Calculated properties

Formula; Symmetry; System; Method; Remark; Result
aqueous conversion of [Ti(H2PO4)2(OH)3(H2O)]⁻ (octahedral, singlet, ligand bound by 2 phosphoryl O, protonated at phosphoryl O ×4) to [Ti(HPO4)(H2PO4)(OH)2(H2O)]⁻ (octahedral, singlet, ligand bound by 3 phosphoryl O, protonated at phosphoryl O ×3); -; "balanced by liquid water; ligand, in any protonation state: phosphate"; ωB97M-V/SMD//B3LYP-D4 with no outer waters; not checked against measurements; standard Gibbs energy difference (products − reactants) at 25 °C -9.8 kJ/mol
indium zinc oxide (amorphous, 2 In per 1 Zn); -; "In atom (bonded to 6 O; 3.71 Å from the defect) at an O vacancy holding one H (charge -1; as H on metal; the missing O was bonded to 2 In and 1 Zn; nearest metals In at 1.4 Å, In at 2.0 Å, Zn at 3.1 Å, Zn at 3.2 Å and In at 3.7 Å)"; DFT (r2SCAN); "not checked against measurements; a learned potential made the glass; metals trap two of the electrons, and in HSE06 such forms are almost never as stable as charge +1; includes a lasting rearrangement of the glass; without the cell's charged background, about 0.2 eV higher per unit of positive charge; with the core hole its sign may differ"; "In 1s binding energy shift in the initial-state approximation, relative to the In mean in the pristine film 0.41 eV; ΔE_B(In 1s, initial state) with respect to the same site in the defect-free cell 0.12 eV"
fourth transition state in the aqueous cleavage of the Si-Si bond of SiHF2-SiH3 (a cluster model of silicon) by NH2O⁻; -; "3 further explicit waters, etchant at 1 mol/L, associative path; at this point: Si-Si breaks"; ωB97M-V/SMD//B3LYP-D4; -; "Si–Si(leaving group) Wiberg bond index 0.36; IAO partial charge of the central Si 1.57 e; intrinsic atomic orbital (IAO) charge of the departing silicon -0.15 e"
clean m-ZrO2(-111) surface with an adsorbed Co_3 cluster; -; lowest-energy isomer identified, without surface reaction; DFT-PBEsol; "the same calculation in r2SCAN+rVV10 missed its lab check; rests on an intact structure that is metastable against reacting with the surface"; "average adatom–adatom binding energy per atom of the cluster, isolated-adatom reference (positive = attractive) 1.46 eV; detachment energy of one atom to an isolated adatom 2.32 eV"
Si(100)-(2×1) with every dimer capped by one OH and one H, the OH groups aligned on one side of the row; -; "O atom (in O2S; bonded to S, and to Si of the surface; one of 2 alike) of reacted SO2 (inserted into a surface Si-Si bond), 0.85 nm⁻² coverage"; PBEsol ΔSCF on r2SCAN+rVV10 geometries; "not checked against measurements; the surface is metastable, as it has a lower form; other products may be lower"; O 1s binding energy shift relative to O bonded to S in gas-phase SO2 -3.28 eV
a-InGaZnO (In:Ga:Zn = 1:1:4); -; "O atom (neighbours Zn at 1.94 Å (which has 4 O), Zn at 2.02 Å (4 O), Zn at 2.13 Å (3 O), In at 2.15 Å (5 O); 2.59 Å from the defect) at an O vacancy (charge 0; the missing O was bonded to 1 In and 3 Zn; nearest metals Zn at 1.5 Å, Zn at 1.6 Å, Zn at 1.6 Å, In at 2.4 Å and Zn at 3.6 Å)"; LAK with a full core hole on r2SCAN geometries; "such values missed their lab check; a learned potential made the glass"; "O K-edge NEXAFS onset shift referenced to the same atom without the defect -0.32 eV; O K-edge XANES centroid shift (same atom, with defect minus without) -0.05 eV"
indium gallium oxide (amorphous, 1 In per 2 Ga); -; O atom (neighbours Ga at 1.78 Å (which has 4 O), In at 2.12 Å (6 O), In at 2.22 Å (6 O)), pristine, quenched model 8, 1 eV broadening, energies calibrated against the measured ZnO peak; r2SCAN with a full core hole; "not checked against measurements; a learned potential made the glass"; "peak absorption cross section at the oxygen K edge (1st peak out of 3) 0.95 Mb; peak absorption cross section at the oxygen K edge (2nd peak out of 3) 0.73 Mb; photoabsorption cross-section σ at the 3rd of 3 O K-edge peaks 0.35 Mb"
NbB2 (niobium diboride); P6/mmm, No. 191; vanadium substituting for niobium; PBEsol on r2SCAN geometries; not checked against measurements; dissolution energy of V with elemental bulk V and Nb as reference states 0.26 eV